DFT results

Formula & Space group & Method & Remark & Enthalpy of formation [eV/atom] \\
\hline
monoclinic AuAg$_7$ & C2/m & LDA & doubtful: it includes the strain energy of another functional's geometry & 0.01 \\
orthorhombic BAl$_3$P$_2$As$_2$ & Cmm2 & MS1 & - & -0.44 \\
HfZrMn3Ge4 & Fmm2 & GGA-PBEsol & - & -0.47 \\
Li3NbSeTe3 & R3m & r²SCAN & - & -0.91 \\
monoclinic C$_3$H$_9$ClPb & P2$_1$/m & rVV10 & - & -0.17 \\
TaHfC2 & C2/m & rVV10 & doubtful: it includes the strain energy of another functional's geometry & -0.79 \\
triclinic C$_{14}$H$_{14}$Br$_2$N$_2$OZn & P$\bar{1}$ & LDA & doubtful: it includes the strain energy of another functional's geometry & -0.19 \\
trigonal ordered Mo$_{0.5}$W$_{0.5}$S$_{1.25}$Te$_{0.75}$ & P3m1 & r2SCAN+rVV10 & - & -0.66 \\
tetragonal YBaSb & I4/mmm & WC & doubtful: it includes the strain energy of another functional's geometry & -0.92 \\
monoclinic TiMoSSe$_3$ & Pm & r2SCAN+rVV10 & - & -0.94 \\
Hf6RhGa2 & P-62m & SevenNet-0 (machine-learned potential) & - & -0.46 \\
trigonal CuTa$_2$CS$_2$ & P3m1 & LAK & - & -0.81 \\
rhombohedral RuLiO$_3$ & R$\bar{3}$ & GGA-PBEsol & - & -1.35 \\
monoclinic ordered BeSnP$_{1.5}$As$_{0.5}$ & C2 & rVV10 & - & -0.22 \\
rhombohedral Ga$_3$ZnFe$_4$ & R$\bar{3}$m & r²SCAN & - & 0.09 \\
tetragonal Al$_7$PSb$_6$ & I$\bar{4}$m2 & r2SCAN+rVV10 & - & -0.27 \\